Simulation summary

reaction MeCpH* → (MeCp)* + H* on Rh(211), MeCpH: 1-methylcyclopentadiene by harmonic transition-state theory on RPBE//rev-vdW-DF2 => log10(k_f/s⁻¹) at 200 °C 5.8, log10(k_f/s⁻¹) at 300 °C 7.1, log10(k_f/s⁻¹) at 400 °C 8.0, 300 °C reverse rate constant per site at unit coverages, log10(k/s⁻¹) 4.0, log10 of the reactive sticking coefficient at 300 °C -0.1
beta-N4Si3, O(i)-V(Si) pair, charge +3, spin 1/2, about C1 symmetry, nucleus: N with 1 O at 1.41 Å and 2 Si at 1.72 to 1.74 Å, 2.26 Å from the atom with the most spin by HSE => atomic p spin population ρ_p (PAW sphere) 0.011 electrons
a-InGaZnO4 (low density, 5.53 g/cc), Ga atom (bonded to 4 O; 3.60 Å from the defect) at an O vacancy holding one H (charge +1; as H on metal; the missing O was bonded to 1 In, 1 Ga and 2 Zn; nearest metals Ga at 1.9 Å, Zn at 2.0 Å, In at 2.3 Å, Zn at 2.6 Å and Ga at 3.5 Å) by r²SCAN (remark: such values missed their lab check; a learned potential made the glass) => nuclear quadrupole coupling constant C_Q of ⁷¹Ga 14.8 MHz, asymmetry parameter η of the electric field gradient tensor 0.36
clean (001) surface of silicon with 2×1 periodicity, reaction GeH3Cl(g) → GeH3* + Cl* (dissociative adsorption; the two halves go to facing atoms of two dimer rows) at whichever two nearby dimer atoms give the lowest path (bare Si and bare Si), 2.36 nm² surface cell by r²SCAN+rVV10 (remark: not checked against measurements; a state with two lone dangling bonds may have a lower, spin-polarized form) => E_rxn (product vs. separated reactants) -2.49 eV
Al3Sc [Pm-3m, no. 221], vacancy-mediated La diffusion, occupying the Al lattice site, associated with a missing Al atom by PBEsol on r²SCAN geometries (remark: not checked against measurements) => binding energy of the solute–vacancy pair (positive values mean binding) 1.45 eV
HfCoAs [Pnma], r2SCAN structure, axes b < a < c by r²SCAN (remark: its Fermi surface is small, so slight doping could change this greatly) => ⟨v_F⟩ 2.56 ×10⁵ m/s
W native oxide, modeled as a-WO3 with 4.1 OH/nm², inhibitor layer of butanethiol (bound by BuSH + OH* → C4H9S* + H2O), 1.46 nm² supercell by optB88-vdW//r²SCAN+rVV10 (remark: r2SCAN+rVV10 missed its lab check on layers' densities and losses; one patch of a glass that a learned potential made; the full layer is unfavourable at 200 °C and 100 Pa; this layer may not form) => saturation coverage, until sites run out or further molecules gain over 0.5 eV less than the first 4.1 molecules per nm²
gaseous GaMe(hfac)⁺, singlet, cation of: (hexafluoroacetylacetonato)(methyl)gallium by ωB97X-D3(BJ) => ZPE 2.866 eV
Si cluster model Si(SiH3)2(OH)-H undergoing Si-H oxidation by H2O2 in water, 1 M etchant, +3 explicit H2O, multi-step oxidation by ωB97M-V/SMD//B3LYP-D4 (remark: this method missed its lab check; the change with temperature is unreliable; probably too high, as this functional overestimates saddles with a long O-O bond) => largest free energy barrier at 80 °C measured from the reactants or any preceding minimum 143.6 kJ mol⁻¹, log10(k_Eyring/s⁻¹) per bond at 80 °C with 1 mol/L etchant -8.4
the gas-phase reaction GaMe3(PMe3) → GaMe3 + PMe3 by PBE0-D3(BJ) => Ga-L bond length in the reactant (L = leaving ligand, bound through P) 2.486 Å, Wiberg-Mayer bond order to the leaving group (total) 0.59, relaxed bond stiffness (inverse compliance) of the bond being cleaved 63 N/m, Bader fragment charge of the leaving ligand before dissociation 0.18 e, non-ZPE-corrected dissociation energy to fragments in their unrelaxed geometries 111 kJ mol⁻¹
a-SiO2 with an OH site density of 4.1 sites/nm², trimethylaluminium adsorbed on a full inhibitor layer of (dimethylamino)trimethylsilane (bound by SiMe3(NMe2) + H* → SiC3H9* + C2H7N; 2.8 per nm²), 1.45 nm² supercell by transition-state theory on r²SCAN+rVV10 (remark: not checked against measurements; one patch of a glass that a learned potential made; the slab has a lower form; with estimated vibrations) => Arrhenius E_a for molecular desorption at 250 °C 0.45 eV, lg(A/s⁻¹) for desorption of the undissociated molecule, T = 250 °C 15.9, log10 of the molecular desorption rate constant in s⁻¹ at 150 °C 10.5, log10 of the molecular desorption rate constant in s⁻¹ at 250 °C 11.6, log10 of the molecular desorption rate constant in s⁻¹ at 350 °C 12.3
amorphous Si4O5N2 network, reaction Si-O + HF → Si-F + H-O of one molecule with one Si-O bond, attack at the Si of one SiO3N1 unit, 1.64 Å bond picked for low saddle-point energy, leaving O shared by 2 Si with a bridging angle of 125° by PBE0-D3(BJ) on r²SCAN+rVV10 geometries (remark: a learned potential made the glass) => computed gamma-point energy gap of the simulation cell before exposure to the molecule 6.07 eV, computed zone-center band gap of the supercell with the intact molecule next to the reaction site 6.11 eV
gas-phase dissociative electron attachment e⁻ + Ru(acac)3 → Ru(acac)2 + acac⁻, acac: acetylacetonato by PBE0-D3(BJ)//ωB97X-D3(BJ) (remark: not checked against measurements) => reaction threshold energy from thermochemistry at 0 K 0.43 eV
Langmuir–Hinshelwood step CH3OH* + Cl* → CH3O* + HCl* on the (111) surface of Ir precovered with 7.8 Cl per nm², surface cell area 1.03 nm² by r²SCAN+rVV10//rev-vdW-DF2 (remark: not checked against measurements; the layer rearranges into a higher form than its reference, and a lower one may exist; the search may have missed a lower arrangement of the layer) => reaction energy relative to isolated adsorbed species, without coadsorbate interactions 1.21 eV
amorphous multicomponent oxide with In, Ga and Zn cations in a mole ratio of 3:1:1, O atom (neighbours Ga at 1.95 Å (which has 4 O), In at 2.15 Å (5 O), In at 2.18 Å (5 O), In at 2.25 Å (6 O)), defect-free, melt-quenched sample 4, broadened by 1 eV, energy scale aligned to the experimental peak of ZnO by r²SCAN with half a core hole (remark: such values missed their lab check; a learned potential made the glass) => onset energy of the oxygen K-edge NEXAFS spectrum at the 0.25 Mb level 532.04 eV, normalized first moment of the O K-edge XAS spectrum over 528–548 eV 538.77 eV, O K-edge XAS peak position (1st of 3 peaks) 533.6 eV, E_peak (O K-edge XAS, 2nd of 3 peaks) 538.2 eV, E_peak (O K-edge absorption, peak 3 of 3) 540.3 eV
interstitial B at the coincidence interface of C54 TiSi2(001) with two sheets of graphene, most stable interstitial site, one solute atom per 0.59 nm², matched at 1:4 surface cells, rotated by 0.1°, graphene strained by -2.8% and -3.4%, with a the shortest axis and c the longest by r²SCAN+rVV10 (remark: not checked against measurements; an idealized interface, with no sites tried inside the graphene) => ΔE for moving the solute from an interstitial site in bulk TiSi2 to the segregation site (negative = downhill) 0.03 eV